DFT results

NiIr in R-3m; MACE-MPA-0 (machine-learned potential); energy relative to the ordered P4/mmm structure -31.55 meV/atom
ordered Sn0.5Ge0.5 in P3m1; SCAN; mean atomic volume 29 Å³ per atom
MgCdZnS3 in P3m1; SevenNet-l3i5 (machine-learned potential) (remark: without LO-TO splitting); top zone-centre optical mode 350 cm-1
ZrPtS2Se2, sheet; HSE06@PBE; calculated minimum direct band gap 1.604 eV
FePt2Ni9 in P4/mmm; CHGNet 0.3.0 (machine-learned potential); mean atomic volume 12 Å³ per atom
ZrCoP in F-43m; PBEsol; ΔE_f -1.1 eV/atom
ordered Mg0.4Cd0.2Zn0.4O in Imm2; PBEsol (remark: doubtful); direction-averaged hole mass m_h (harmonic mean) 0.770 mₑ
HfSnSe4 in I-4, with the lattice vectors of HfSnS4; PBE; electron effective mass m* 0.67 mₑ